Computed values

According to rev-vdW-DF2, the reaction Mo((CH3)3CN)(NH2)* → Mo((CH3)3CN)* + NH2* on Mo/N-terminated β-Mo2N(001) has a length of the breaking Mo-N bond in the transition state of 2.99 Å, a magnitude of the imaginary frequency at the transition state in the rigid-slab approximation of 162 1/cm, a net atomic Bader charges summed over the adsorbate in the transition state of -0.80 e and a ΔE<sub>ZPE</sub>‡ for the forward reaction of -0.03 eV.
According to rev-vdW-DF2, the reaction Mo((CH3)3CN)2(N(CH3)2)2* → Mo((CH3)3CN)2(N(CH3)2)* + N(CH3)2* on Mo(110) precovered with 3.4 C2H5 per nm² (surface cell area 1.75 nm²) (remark: the barrier may be too high, as the path starts above the reactants' lowest state) has a length of the breaking Mo-N bond in the transition state of 2.25 Å, a magnitude of the imaginary frequency at the transition state in the rigid-slab approximation of 36 1/cm, a net atomic Bader charges summed over the adsorbate in the transition state of -1.02 e and a ΔE<sub>ZPE</sub>‡ for the forward reaction of -0.04 eV.